DFT results

| crystal | space group | case | functional | result |
|---|---|---|---|---|
| Sn$_{4}$Si$_{3}$Ge$_{5}$ | #8 | substitutional gallium on the tin site (Ga$_\text{Sn}$) (site 2 of 4), 6.25% Ga doping | AM05 | density of states N(E) averaged over approximately E$_{F}$ ± 0.4 eV 0.110 states/eV per atom |
| Hf$_{2}$Ru$_{6}$C | #225 | - | MACE-MPA-0 (machine-learned potential) | longitudinal wave velocity of the polycrystalline aggregate 5.397 km/s; transverse sound velocity v$_{t}$ of the polycrystalline aggregate 2.682 km/s; Debye temperature (elastic) 368.6 K |